First-principles data

DFT-r2SCAN predicts that an O atom (bonded to 2 In and 1 Ga at 1.83 to 2.16 Å) in amorphous phase of InGaZnO₄ (270 K/ps quench) (defect-free, quenched sample 2) (remark: such values missed their lab check; a learned potential made the glass) has a quadrupole coupling C_Q of ¹⁷O of 3.93 MHz and a field-gradient asymmetry η of 0.31.
LAK on r²SCAN geometries predicts that an O atom (bonded to 3 In and 1 Zn; 2.56 Å from the defect) at an O vacancy (charge 0; the missing O was bonded to 4 In; nearest metals In at 1.7 Å, In at 2.2 Å, In at 2.3 Å, In at 2.6 Å and Zn at 3.1 Å) in amorphous In-Zn oxide (In:Zn = 1:1) (remark: such values missed their lab check; a learned potential made the glass; includes a lasting rearrangement of the glass) has a quadrupole coupling C_Q of ¹⁷O of 2.64 MHz.
HSE06 on r²SCAN geometries gives an O atom (bonded to 3 In and 1 Zn at 2.06 to 2.29 Å) in amorphous InGaZnO_x (In/Ga/Zn molar ratio 4/2/3) (defect-free, quenched sample 5) (remark: such values missed their lab check; a learned potential made the glass; the sign means little, as η is near 1) a quadrupole coupling C_Q of ¹⁷O of -2.45 MHz.
LAK on r²SCAN geometries gives an O atom (bonded to 3 In and 1 Zn; 4.00 Å from the defect) at an O vacancy (charge +2; the missing O was bonded to 2 In and 1 Ga; nearest metals In at 2.2 Å, In at 2.5 Å, Ga at 3.0 Å, Ga at 3.1 Å and In at 3.3 Å) in amorphous In-Ga-Zn oxide (In:Ga:Zn = 3:1:2) (remark: such values missed their lab check; a learned potential made the glass; includes a lasting rearrangement of the glass) a quadrupole coupling C_Q of ¹⁷O of 1.77 MHz.
HSE06 on r²SCAN geometries gives an O atom (bonded to 3 In and 1 Zn; 2.64 Å from the defect) at interstitial H (charge -1; as a hydroxyl; nearest metals Ga at 2.3 Å, Zn at 2.4 Å, Zn at 2.5 Å, Ga at 2.6 Å and In at 2.8 Å) in amorphous InGaZnO_x (In/Ga/Zn molar ratio 1/1/2) (remark: such values missed their lab check; a learned potential made the glass; metals trap two of the electrons, and in HSE06 such forms are almost never as stable as charge +1; includes a lasting rearrangement of the glass) a quadrupole coupling C_Q of ¹⁷O of -1.65 MHz.
HSE06 on r²SCAN geometries gives an O atom (bonded to 3 In and 1 Ga; 2.91 Å from the defect) (the lower in coupling of 2 such) at an O vacancy holding one H (charge +1; as H on metal; the missing O was bonded to 3 In and 1 Ga; nearest metals In at 2.0 Å, In at 2.2 Å, In at 2.3 Å, Ga at 2.9 Å and In at 3.7 Å) in amorphous oxide of In and Ga in the atomic ratio 3:1 (remark: such values missed their lab check; a learned potential made the glass) a quadrupole coupling C_Q of ¹⁷O of 2.73 MHz.
LAK on r²SCAN geometries predicts that an O atom (bonded to 3 In; 3.19 Å from the defect) at interstitial H (charge -1; as a hydroxyl; nearest metals In at 2.7 Å, In at 2.8 Å, In at 2.9 Å, In at 3.0 Å and In at 3.1 Å) in am-In₂O₃ (remark: such values missed their lab check; a learned potential made the glass; it may ionize in a larger cell; metals trap two of the electrons, and in HSE06 such forms are almost never as stable as charge +1) has a quadrupole coupling C_Q of ¹⁷O of 3.04 MHz.
DFT-r2SCAN predicts that an O atom (bonded to 1 In, 1 Ga and 2 Zn at 1.82 to 2.33 Å) in amorphous InGaZnO_x (In/Ga/Zn molar ratio 2/1/2) (defect-free, quenched sample 4) (remark: such values missed their lab check; a learned potential made the glass) has a quadrupole coupling C_Q of ¹⁷O of 3.52 MHz and a field-gradient asymmetry η of 0.81.
LAK on r²SCAN geometries predicts that an O atom (bonded to 1 In, 1 Ga and 2 Zn; 3.80 Å from the defect) at interstitial H (charge -1; as a hydroxyl; nearest metals Zn at 2.5 Å, In at 2.7 Å, In at 2.8 Å, Ga at 2.9 Å and Zn at 2.9 Å) in amorphous In-Ga-Zn oxide (In:Ga:Zn = 2:2:1) (remark: such values missed their lab check; a learned potential made the glass; it may ionize in a larger cell; metals trap two of the electrons, and in HSE06 such forms are almost never as stable as charge +1; includes a lasting rearrangement of the glass) has a quadrupole coupling C_Q of ¹⁷O of -2.02 MHz.